formula  symmetry  system  functional  volume [Å³/atom]
Al2Te5  Cmc21  under biaxial strain of -1% in the (001) plane  rVV10  33.2